Q: What does PBEsol ΔSCF on r2SCAN+rVV10 geometries give for a C atom (bonded to 2 O and C) of intact adsorbed acetic acid on (-111)-oriented monoclinic HfO2 with a hydroxylated surface holding 2.3 terminal OH, 2.3 bridged OH and 2.3 H2O per square nanometre (coverage 0.76 × 10¹⁴ cm⁻²) (remark: its lab check passed, but had no case like this; at best metastable, as a reacted form is lower; less sure, as electrons probably drifted into a level that the hole pulls down)?
A: The core-level C 1s binding energy (from the vacuum level of the adsorbate-free surface, calibrated to one measured line) is 293.96 eV.

Task: estimate the PBEsol ΔSCF on r2SCAN+rVV10 geometries result for a C atom (in C13H17O4Zr; bonded to H, 2 C and Zr; C-C 1.49 to 1.53 Å, C-Zr 2.30 Å) of the adsorbed product of the step O-Zr(MeCp)2(OMe)* + O3 → O-Zr(MeCp)(OMe)(MeCpO3)* (earlier: Zr(MeCp)2Me(OMe) binds at O-H and loses Me as CH4) on OH-terminated α-cristobalite SiO2(101) bearing 4.9 single Si–OH groups per square nanometer (coverage 0.61 × 10¹⁴ cm⁻²) (remark: its lab check passed, but had no case like this; the product may have lower forms).
Answer: core-level C 1s binding energy (from the vacuum level of the adsorbate-free surface, calibrated to one measured line) 289.75 eV

Q: What does PBEsol ΔSCF on r2SCAN+rVV10 geometries give for a C atom (bonded to 2 H, C and S) of intact adsorbed BuSH on bare Ge(100) slab with p(2×2) dimer buckling (coverage 0.78 × 10¹⁴ cm⁻²) (remark: its lab check passed, but had no case like this; less sure, as electrons probably drifted into a level that the hole pulls down)?
A: The core-level C 1s binding energy (from the vacuum level of the adsorbate-free surface, calibrated to one measured line) is 290.29 eV.